Simulation summary

With DFT-PBEsol, we obtain for AlMgSc [Imma] a ΔEf of -0.20 eV per atom.

Calculations on PtRuMoW [Ama2] with SG4 yield a ΔEf of -0.02 eV per atom.

Calculations on PbN3Cl [P21/m] with WC (remark: doubtful: it includes the strain energy of another functional's geometry) yield a ΔEf of -0.09 eV per atom.

With r2SCAN+SOC, we obtain for Al2RhRu3Ti2 [P4/mmm] a ΔEf of -0.93 eV per atom.

With DFT-HSE06, we obtain for PbSbO2F [P21/m] a ΔEf of -1.56 eV per atom.

Calculations on InZn6Mg [P-6m2] with PET-OMAD-S (machine-learned potential) yield a ΔEf of 0.03 eV per atom.

With DFT-PBEsol, we obtain for ScSeF [P4/nmm] a ΔEf of -2.63 eV per atom.

With BEEF-vdW, we obtain for SnAu2BaTe2Se2 [C2] a ΔEf of -0.65 eV per atom.